formula	symmetry	method	remark	result
AgAuK<sub>6</sub>O<sub>2</sub>	No. 187	LAK	doubtful	hole mass (harmonic mean over directions) 4.149 m_e
CaH<sub>6</sub>LuNa	No. 174	r2SCAN	-	hole mass (harmonic mean over directions) 1.565 m_e
GeKP	No. 156	PBEsol	-	hole mass (harmonic mean over directions) 0.325 m_e; shear modulus (Hill average) 23.46 GPa; Young's modulus (Hill average) 58.48 GPa; elastic constant C11 88.09 GPa; elastic constant C12 20.91 GPa
InN<sub>4</sub>Sc<sub>2</sub>Y	No. 25	PBEsol	-	hole mass (harmonic mean over directions) 0.413 m_e; shear modulus (Hill average) 124.3 GPa; Young's modulus (Hill average) 306.1 GPa; Poisson's ratio (Hill average) 0.231; longitudinal speed of sound in a polycrystal 7.760 km/s
N<sub>2</sub>SrTi	No. 122	r2SCAN-L	-	hole mass (harmonic mean over directions) 1.363 m_e
AcK<sub>2</sub>LuSe<sub>4</sub>	No. 10	r2SCAN	-	hole mass (harmonic mean over directions) 0.555 m_e
Zn3AsBr3	#6	LDA	-	hole mass (harmonic mean over directions) 0.260 m_e
ordered Cd<sub>0.75</sub>Hg<sub>0.25</sub>S<sub>0.25</sub>Te<sub>0.75</sub>	No. 156	TASK	-	hole mass (harmonic mean over directions) 0.245 m_e
Br<sub>2</sub>ClI<sub>3</sub>KRbZr	No. 1	PBEsol	doubtful	hole mass (harmonic mean over directions) 1.085 m_e
CaNaP	No. 129	PBEsol	doubtful	hole mass (harmonic mean over directions) 0.450 m_e
CsS<sub>2</sub>Sc	No. 166	PBEsol	-	hole mass (harmonic mean over directions) 0.486 m_e; shear modulus (Hill average) 31.55 GPa; Young's modulus (Hill average) 78.46 GPa; elastic constant C11 91.30 GPa; elastic constant C12 26.26 GPa
B<sub>2</sub>MgO<sub>6</sub>Si	No. 148	TASK	doubtful	hole mass (harmonic mean over directions) 1.412 m_e
CaF<sub>6</sub>Rb<sub>2</sub>Zn	No. 225	r2SCAN	doubtful	hole mass (harmonic mean over directions) 2.149 m_e
Sc2Bi3Sb3S12	R3	SOGGA	-	hole mass (harmonic mean over directions) 0.999 m_e; energy of mixing from ScBi3S6 and ScSb3S6 in the R-3 structure 0.629 meV/atom
barium aluminum tantalate (Ba<sub>2</sub>AlTaO<sub>6</sub>)	No. 225	PBEsol	doubtful	hole mass (harmonic mean over directions) 1.180 m_e
I<sub>7</sub>InPbSn	No. 8	LDA	doubtful	hole mass (harmonic mean over directions) 0.515 m_e
Br<sub>2</sub>CdLa<sub>2</sub>O<sub>4</sub>Pb	No. 38	r2SCAN	doubtful	hole mass (harmonic mean over directions) 1.734 m_e
ordered PtSe<sub>0.75</sub>S<sub>0.25</sub>	No. 121	r2SCAN	doubtful	hole mass (harmonic mean over directions) 0.632 m_e
MoS<sub>4</sub>Sn	No. 160	r2SCAN+rVV10	doubtful: the gap is so narrow that the bands may be inverted	hole mass (harmonic mean over directions) 0.841 m_e
AlFeLa<sub>2</sub>O<sub>6</sub>	No. 87	r2SCAN	not the ground state	hole mass (harmonic mean over directions) 1.542 m_e; largest spin moment on one atom 4.037 μB
AlC<sub>2</sub>CsO<sub>6</sub>	No. 148	r2SCAN	doubtful	hole mass (harmonic mean over directions) 4.226 m_e
HfO<sub>8</sub>Pb<sub>2</sub>Si	No. 119	rMGGAC	-	hole mass (harmonic mean over directions) 4.094 m_e
Rb4OSe	P4/mmm	LDA	-	hole mass (harmonic mean over directions) 3.049 m_e
Al<sub>3</sub>As<sub>5</sub>GaSc	No. 44	LDA	-	hole mass (harmonic mean over directions) 0.452 m_e